Simulation summary

We ran r2SCAN+rVV10 on a surface Mo atom (bonded to 10 Mo, and to C of the adsorbate; level with the adsorbate-free surface's top heavy atom) beside the adsorbed product of the step C5H5* → C5H4* + H* (earlier: Cp is adsorbed alone) on clean Mo(110) surface (adsorbate coverage of 0.89 per nm²) (remark: the product may have lower forms) and found that its shortest Mo–Mo bond is 2.61 Å, its maximum bond distance r_max(Mo–Mo) is 3.17 Å and its bond length between surface Mo and adsorbate C is 2.49 Å.